DFT (PBE) run on LiZn, (111) film, about 14 Å thick, with Ga for the outermost Zn finished: calculated energy band gap = 0.0 eV